First-principles data

1. BaCaMgTe3 (space group Cmcm), p-type transport: r2SCAN+SOC thermoelectric power (TEP) at 300 K with doping of 1e+18 per cubic centimetre 440 uV/K, thermoelectric power (TEP) at 300 K with doping of 1e+19 per cubic centimetre 251 uV/K, thermoelectric power (TEP) at 300 K with doping of 1e+20 per cubic centimetre 118 uV/K, thermoelectric power (TEP) at 300 K with doping of 1e+21 per cubic centimetre 40 uV/K